First-principles data

binary-encounter-Bethe (BEB) theory on G0W0 levels//ωB97X-D3(BJ) gives gaseous CuH(vtms) (name: hydrido(vinyltrimethylsilane)copper) (remark: not checked against measurements) a total electron impact ionisation cross-section at 10 eV of 0.256 Å², a total electron impact ionisation cross-section at 12 eV of 0.978 Å², a total electron impact ionisation cross-section at 15 eV of 2.88 Å², a total electron impact ionisation cross-section at 20 eV of 7.50 Å², a total electron impact ionisation cross-section at 30 eV of 14.3 Å² and a total electron impact ionisation cross-section at 50 eV of 20.0 Å².